DFT results

| compound | space group | theory | result |
|---|---|---|---|
| Sc₂AuN | No. 63 | r²SCAN | mean interband ε″ (800–2500 nm) 20 |
| Li₃Y₂ScTe₆ | No. 12 | r2SCAN+rVV10 | electron DOS mass m_de 1.1 m_e; 300 K effective density of conduction-band states N_C 3.1e+19 cm^-3; energy separation to the next conduction band 0.27 eV; m_h* 0.56 m_e; valence band DOS mass 1.5 m_e; effective density of states at the valence band edge at room temperature 4.5e+19 cm^-3 |